Compound, Symmetry, Method, Result
Al2Se3, "Cc, monoclinic", r2SCAN+rVV10, rms atomic displacement of aluminum per Cartesian direction at 0 K 0.053 Å; rms atomic displacement of selenium per Cartesian direction at 0 K 0.045 Å
BCl3, "P63/m, hexagonal", r2SCAN+rVV10, rms atomic displacement of boron per Cartesian direction at 0 K 0.072 Å; rms atomic displacement of chlorine per Cartesian direction at 0 K 0.077 Å
BaZn(CO3)F2, P63/m, r²SCAN, rms atomic displacement of barium per Cartesian direction at 0 K 0.039 Å; rms atomic displacement of zinc per Cartesian direction at 0 K 0.043 Å; rms atomic displacement of carbon per Cartesian direction at 0 K 0.051 Å; rms atomic displacement of oxygen per Cartesian direction at 0 K 0.060 Å; rms atomic displacement of fluorine per Cartesian direction at 0 K 0.068 Å
Co2Si-type Sr2Ge, -, r²SCAN, rms atomic displacement of strontium per Cartesian direction at 0 K 0.049 Å; rms atomic displacement of germanium per Cartesian direction at 0 K 0.049 Å
AgGaSiSe4, "I-4, tetragonal", r2SCAN+rVV10, rms atomic displacement of silver per Cartesian direction at 0 K 0.052 Å; rms atomic displacement of gallium per Cartesian direction at 0 K 0.045 Å; rms atomic displacement of silicon per Cartesian direction at 0 K 0.050 Å; rms atomic displacement of selenium per Cartesian direction at 0 K 0.045 Å
LuTa3O9, "Pnma, orthorhombic", r²SCAN, rms atomic displacement of lutetium per Cartesian direction at 0 K 0.031 Å; rms atomic displacement of tantalum per Cartesian direction at 0 K 0.026 Å; rms atomic displacement of oxygen per Cartesian direction at 0 K 0.053 Å
BeCdGe2As4, "I-4, tetragonal", r²SCAN, rms atomic displacement of beryllium per Cartesian direction at 0 K 0.071 Å; rms atomic displacement of cadmium per Cartesian direction at 0 K 0.043 Å; rms atomic displacement of germanium per Cartesian direction at 0 K 0.041 Å; rms atomic displacement of arsenic per Cartesian direction at 0 K 0.041 Å
KNdPdO3, "C2/m, monoclinic", r²SCAN, rms atomic displacement of potassium per Cartesian direction at 0 K 0.058 Å; rms atomic displacement of neodymium per Cartesian direction at 0 K 0.033 Å; rms atomic displacement of palladium per Cartesian direction at 0 K 0.033 Å; rms atomic displacement of oxygen per Cartesian direction at 0 K 0.059 Å
Hf3Zn3C, "Fd-3m, cubic", r²SCAN, rms atomic displacement of hafnium per Cartesian direction at 0 K 0.029 Å; rms atomic displacement of zinc per Cartesian direction at 0 K 0.042 Å; rms atomic displacement of carbon per Cartesian direction at 0 K 0.053 Å
LiFePO4, Cmcm, r2SCAN+U, rms atomic displacement of lithium per Cartesian direction at 0 K 0.089 Å; rms atomic displacement of iron per Cartesian direction at 0 K 0.042 Å; rms atomic displacement of phosphorus per Cartesian direction at 0 K 0.039 Å; rms atomic displacement of oxygen per Cartesian direction at 0 K 0.056 Å
SrMo3O6(PO4)2, P21/m, r2SCAN+U, rms atomic displacement of strontium per Cartesian direction at 0 K 0.044 Å; rms atomic displacement of molybdenum per Cartesian direction at 0 K 0.034 Å; rms atomic displacement of phosphorus per Cartesian direction at 0 K 0.039 Å; rms atomic displacement of oxygen per Cartesian direction at 0 K 0.062 Å
L21 Fe2NbAl, -, r²SCAN, rms atomic displacement of iron per Cartesian direction at 0 K 0.036 Å; rms atomic displacement of niobium per Cartesian direction at 0 K 0.030 Å; rms atomic displacement of aluminum per Cartesian direction at 0 K 0.045 Å
Nb4CoP, "P4/mcc, tetragonal", r²SCAN, rms atomic displacement of niobium per Cartesian direction at 0 K 0.034 Å; rms atomic displacement of cobalt per Cartesian direction at 0 K 0.038 Å; rms atomic displacement of phosphorus per Cartesian direction at 0 K 0.044 Å
BiNiSbO6, "P42nm, tetragonal", r2SCAN+U, rms atomic displacement of bismuth per Cartesian direction at 0 K 0.026 Å; rms atomic displacement of nickel per Cartesian direction at 0 K 0.038 Å; rms atomic displacement of antimony per Cartesian direction at 0 K 0.028 Å; rms atomic displacement of oxygen per Cartesian direction at 0 K 0.055 Å
Sr2FeF7, "P21/c, monoclinic", r2SCAN+U, rms atomic displacement of strontium per Cartesian direction at 0 K 0.040 Å; rms atomic displacement of iron per Cartesian direction at 0 K 0.040 Å; rms atomic displacement of fluorine per Cartesian direction at 0 K 0.063 Å
ordered Hg0.5Cd0.25Zn0.25S, "I-42m, tetragonal", r²SCAN, rms atomic displacement of mercury per Cartesian direction at 0 K 0.046 Å; rms atomic displacement of cadmium per Cartesian direction at 0 K 0.047 Å; rms atomic displacement of zinc per Cartesian direction at 0 K 0.050 Å; rms atomic displacement of sulfur per Cartesian direction at 0 K 0.053 Å
Zn2FeSbO6, "R3, rhombohedral", r2SCAN+U, rms atomic displacement of zinc per Cartesian direction at 0 K 0.043 Å; rms atomic displacement of iron per Cartesian direction at 0 K 0.039 Å; rms atomic displacement of antimony per Cartesian direction at 0 K 0.028 Å; rms atomic displacement of oxygen per Cartesian direction at 0 K 0.054 Å
ZnMnIrO6, "P-31c, trigonal", r2SCAN+U, rms atomic displacement of zinc per Cartesian direction at 0 K 0.043 Å; rms atomic displacement of manganese per Cartesian direction at 0 K 0.035 Å; rms atomic displacement of iridium per Cartesian direction at 0 K 0.026 Å; rms atomic displacement of oxygen per Cartesian direction at 0 K 0.052 Å
NaSi3BO8, "P-1, triclinic", r²SCAN, rms atomic displacement of sodium per Cartesian direction at 0 K 0.072 Å; rms atomic displacement of silicon per Cartesian direction at 0 K 0.041 Å; rms atomic displacement of boron per Cartesian direction at 0 K 0.051 Å; rms atomic displacement of oxygen per Cartesian direction at 0 K 0.057 Å
Ba7Ge(BO3)6, "R-3, rhombohedral", r²SCAN, rms atomic displacement of barium per Cartesian direction at 0 K 0.039 Å; rms atomic displacement of germanium per Cartesian direction at 0 K 0.035 Å; rms atomic displacement of boron per Cartesian direction at 0 K 0.054 Å; rms atomic displacement of oxygen per Cartesian direction at 0 K 0.061 Å
ScAlCO, "R-3m, rhombohedral", r²SCAN, rms atomic displacement of scandium per Cartesian direction at 0 K 0.043 Å; rms atomic displacement of aluminum per Cartesian direction at 0 K 0.043 Å; rms atomic displacement of carbon per Cartesian direction at 0 K 0.053 Å; rms atomic displacement of oxygen per Cartesian direction at 0 K 0.053 Å
Ba3Mo2O9, "R-3c, rhombohedral", r²SCAN, rms atomic displacement of barium per Cartesian direction at 0 K 0.040 Å; rms atomic displacement of molybdenum per Cartesian direction at 0 K 0.038 Å; rms atomic displacement of oxygen per Cartesian direction at 0 K 0.063 Å
Ba3Sb2, "P-3m1, trigonal", r2SCAN+rVV10, rms atomic displacement of barium per Cartesian direction at 0 K 0.046 Å; rms atomic displacement of antimony per Cartesian direction at 0 K 0.043 Å
K2TiF5, Pnma, r2SCAN+U, rms atomic displacement of potassium per Cartesian direction at 0 K 0.063 Å; rms atomic displacement of titanium per Cartesian direction at 0 K 0.043 Å; rms atomic displacement of fluorine per Cartesian direction at 0 K 0.071 Å